DFT results

ωB97M(2)//PBE0-D3(BJ) run on gas-phase reaction ZrCl(NMe2)3 → ZrCl(NMe2)2 + NMe2 (remark: not checked against measurements) finished: bond dissociation enthalpy at 298 K = 382.1 kJ/mol
HSE06 hybrid DFT run on beta-Si₃N₄, Taᵢ center, charge +1, spin 1, about S6 symmetry, nucleus: Ta with 6 N at 2.40 to 2.41 Å, part of the defect and with the most spin (remark: transition-metal guests' couplings missed their lab check; the orbital term is left out, and may be large; the isotropic part lacks core polarization; in a test radical the isotropic part was over 25% off the all-electron value) finished: axial ¹⁸¹Ta hyperfine coupling b (A∥ = a + 2b) = -0.72 MHz
r2SCAN molecular dynamics run on Cl-terminated Si(100)-(2×1) (one Cl per dimer atom), one impact of a neutral 5 eV H atom, incident along the normal, on a line that passes 1.91 Å from Si 1.2 Å below the top and 0.14 Å from Si 2.5 Å below the top, slab at 0 K, depths below the host's highest atom, negative above it (remark: one trajectory, not a mean) finished: kinetic energy of the slab (at 40.2 fs) = 0.24 eV, kinetic energy of the slab (at 80.5 fs) = 0.31 eV
r2SCAN meta-GGA run on NbB₂ (space group No. 191), Co diffusing by the vacancy mechanism, on the Nb sublattice, in a pair with one Nb vacancy (remark: this method missed its lab check; the ideal crystal is unstable in this method; an upper bound; a lower path may be missing) finished: activation energy of diffusion at a fixed vacancy concentration = 4.77 eV
CCSD(T)//ωB97X-D3(BJ) run on reaction AlCl₂(NSi₂H₆)(g) + e⁻ → AlCl(NSi₂H₆)⁻(g) + Cl(g) (remark: not checked against measurements) finished: thermochemical threshold energy at 0 K = 2.80 eV
rev-vdW-DF2 run on reaction Ir(C2H4)2Cp(g) + 1/2 [Al(N(CH3)2)3]2(g) → IrAl(s) + 2/3 CpH(g) + 3 CH3NCH2(g) + 8/3 C2H4(g) + 1/3 CH4(g) (remark: this method missed its lab check, putting depositions too far uphill) finished: electronic reaction energy = 2.93 eV, reaction free energy with each gas at 1 bar (200 °C) = -1.60 eV, reaction free energy with each gas at 1 bar (300 °C) = -2.45 eV, reaction free energy with each gas at 1 bar (400 °C) = -3.29 eV
HSE06-D3(BJ)//r2SCAN+rVV10 run on pristine GaN(101̄0), etch step *Ga + *NH2 + HF(g) → *Ga-F + NH3(g) (HF turning NH2 into NH3; once the site has reacted with 2 HF), 0.99 nm² supercell (remark: not checked against measurements; a better way to the gas may need less) finished: desorption energy of the gaseous product = 1.93 eV
r2SCAN on r2SCAN+rVV10 geometries run on a free-standing (0001) film of 4 cation layers cut from wurtzite (P63mc) ZnO, 2×2 cell, with 2 × (F⁻ added on the positive face and H⁺ added on the negative face) per 36 Å² cell (remark: not checked against measurements; rough, as the bare film leaves this phase) finished: energy change from the bare film (per pair of charges put on the faces, taking up HF, negative if favorable) = -2.134 eV
transition-state theory on HSE06-D3(BJ)//r2SCAN+rVV10 run on Cl-terminated Ge(001)-(2×1), reaction GeH4(g) + Cl* → H* + GeH3Cl(g) (exchange with a surface group; the two bonds swap partners) at a surface Sn atom next to Ge, surface cell area 2.56 nm² (remark: not checked against measurements) finished: log10 of the rate of crossing the barrier in s⁻¹ (from the gas at 1 Torr, per free site, 300 °C) = -7.3, log10 of the rate of crossing the barrier in s⁻¹ (from the gas at 1 Torr, per free site, 400 °C) = -5.7, log10 of the rate of crossing the barrier in s⁻¹ (from the gas at 1 Torr, per free site, 500 °C) = -4.6, log10 of the rate constant of crossing the barrier in s⁻¹ (from the adsorbed state, 300 °C) = 0.8, log10 of the rate constant of crossing the barrier in s⁻¹ (from the adsorbed state, 400 °C) = 2.5
r2SCAN+rVV10 run on densified a-SiO₂, one CO2 molecule, most stable site in a single supercell, center 2.53 Å from the nearest unperturbed host atom, shortest guest–host distance d(C–O) = 2.66 Å, static (remark: the glass is a bond-switching model) finished: Bader charge of the molecule = -0.03 e, longest bond length in the molecule = 1.170 Å, largest displacement of an atom of the glass = 0.28 Å, strain energy of the glass = 0.12 eV
r2SCAN+rVV10 run on substitutional Hf on the Mo site with an adjacent H adatom in freestanding single-layer 2H-MoS₂ (remark: the same atoms are lower as another defect; such values missed their lab check) finished: transition level above valence band (+1/0) = -0.20 eV, transition level below conduction band (+1/0) = 1.96 eV, transition level relative to the vacuum level (+1/0) = -6.36 eV, transition level above valence band (0/-1) = 0.72 eV, transition level below conduction band (0/-1) = 1.05 eV, transition level relative to the vacuum level (0/-1) = -5.44 eV
r2SCAN meta-GGA run on amorphous In-Ga-O with In:Ga = 3:1, Ga atom (neighbours O at 1.86, 1.89 and 1.89 Å; H at 1.53 Å; nearest metal In at 3.00 Å; 1.53 Å from the defect) at an O vacancy holding two H (charge 0; as two H on metals; the missing O was bonded to 1 In and 2 Ga; nearest metals Ga at 1.8 Å, In at 2.2 Å, Ga at 2.5 Å, Ga at 2.9 Å and Ga at 3.5 Å) (remark: such values missed their lab check; a learned potential made the glass) finished: quadrupole coupling C_Q of ⁷¹Ga = -33.3 MHz, field-gradient asymmetry η = 0.25